Computed values

According to DFT (PBEsol), NaAgYInI6 in R3, No. 146 (-2% biaxial strain parallel to (0001)) has an E(ε) − E(0) of 1.764 meV/atom and a direction-averaged in-plane stress σip (positive for tension) of -0.372 GPa.
According to vdW-DF-cx, BaSrSn2N4 in I-4, No. 82 (-1% strain applied along the [110] axis) has an E(ε) − E(0) of 0.001 meV/atom and a uniaxial normal stress (compression negative) of -0.044 GPa.
At the r2SCAN meta-GGA level, NaLiIn2Te4 in I-4 (+4.5% shear strain between [001] and [100]) shows an E(ε) − E(0) of 2.950 meV/atom and a shear stress component of 0.584 GPa.
At the DFT-LDA level, chalcopyrite ZnSnSb2 (+3.6% biaxial strain parallel to (001)) shows an E(ε) − E(0) of 16.92 meV/atom and a direction-averaged in-plane stress σip (positive for tension) of 2.439 GPa.
At the BEEF-vdW level, HgGeS in P3m1, No. 156 (+1.2% biaxial strain parallel to (0001)) shows an E(ε) − E(0) of 1.130 meV/atom and a direction-averaged in-plane stress σip (positive for tension) of 0.560 GPa.
At the PET-OMat-S (machine-learned potential) level, ordered Mg0.25Cd0.75Te in Pmm2, No. 25 (shear strain of +3.6% between the [001] and [010] directions) shows an E(ε) − E(0) of 2.570 meV/atom and a shear stress component of 0.652 GPa.
According to rev-vdW-DF2, HfSeH2 in R-3m, No. 166 (-2% biaxial strain parallel to (0001)) has an E(ε) − E(0) of 8.495 meV/atom and a direction-averaged in-plane stress σip (positive for tension) of -5.470 GPa.
According to DFT (PBEsol), CdGa4P4Se in R3m (+1% uniaxial strain along [0001]) has an E(ε) − E(0) of 0.951 meV/atom and a uniaxial normal stress (compression negative) of 1.426 GPa.
At the MS2 level, InAl2BN4 in P-42m, No. 111 (ε_biax = +3% in the (001) plane, all other strains zero) shows an E(ε) − E(0) of 26.16 meV/atom and a direction-averaged in-plane stress σip (positive for tension) of 13.20 GPa.
At the r2SCAN meta-GGA level, YSc2InN4 in Pmmm, No. 47 (+1.5% biaxial strain parallel to (010)) shows an E(ε) − E(0) of 6.107 meV/atom and a direction-averaged in-plane stress σip (positive for tension) of 5.295 GPa.
According to GFN1-xTB (tight binding), GeSi3 in P-4m2 (+0.8% uniaxial strain along [100]) has an E(ε) − E(0) of 0.507 meV/atom and a uniaxial normal stress (compression negative) of 0.903 GPa.
According to r²SCAN+rVV10, LaCu2InO4 in P-3m1, No. 164 (ε_biax = +3% in the (0001) plane, all other strains zero) has an E(ε) − E(0) of 19.27 meV/atom and a direction-averaged in-plane stress σip (positive for tension) of 6.086 GPa.